Calculated properties

- CaYPt2 (P4/mmm), interstitial H: r2SCAN meta-GGA single-atom hydrogen binding energy in the host 0.38 eV, ΔV on adding one H atom 3.0 Å^3, change in total magnetic moment of the cell on adding one H atom 0.00 μ_B